Simulation summary

Task: estimate the r2SCAN with HSE06 band edges result for a fluorine substitutional on oxygen in HfO8Zr3 in P1 (1a site at x = 0.34, y = 0.36, z = 0.4, growth conditions giving the lowest defect formation energy).
Answer: formation energy with Fermi level in mid gap -1.52 eV

Task: estimate the r2SCAN with HSE06 band edges result for a nitrogen-on-aluminum antisite in Al2GaN3 in Cm (2a site at x = 0.67, y = 0, z = 0.33, growth conditions giving the lowest defect formation energy) (remark: further charges may be stable).
Answer: formation energy with Fermi level in mid gap 9.17 eV

Task: estimate the r2SCAN with HSE06 band edges result for Mg vacancy in Mg3ZnO4 in P4/mmm (site 2h at 0.5 0.5 0.25, in the growth that favours it most) (remark: further charges may be stable).
Answer: formation energy with Fermi level in mid gap 0.66 eV

Task: estimate the r2SCAN+rVV10 with HSE06 band edges result for a missing oxygen atom in Bi2OSr4 in I4/mmm (in the growth environment that most promotes this defect) (remark: further charges may be stable; By its imaginary polar vibration the perfect crystal would distort at 0 K, and these numbers are for the undistorted form).
Answer: formation energy with Fermi level in mid gap -0.10 eV

Task: estimate the r2SCAN with HSE06 band edges result for a molybdenum substitutional on arsenic in α-AsGaO4 (in the growth environment that most promotes this defect) (remark: further charges may be stable).
Answer: formation energy with Fermi level in mid gap -0.14 eV

Task: estimate the r2SCAN with HSE06 band edges result for P on Si's site in Ca4MgSi2N6 in Fddd (in the growth that favours it most) (remark: further charges may be stable).
Answer: formation energy with Fermi level in mid gap 0.33 eV

Q: What does r2SCAN with HSE06 band edges give for Te on Sb's site in Nb2Ir2GaSb in I-42d (in the growth that favours it most) (remark: further charges may be stable)?
A: The formation energy with Fermi level in mid gap is 0.11 eV.

Q: What does r2SCAN with HSE06 band edges give for the copper interstitial in lonsdaleite Ge (in the growth environment that most promotes this defect)?
A: The formation energy with Fermi level in mid gap is 1.90 eV.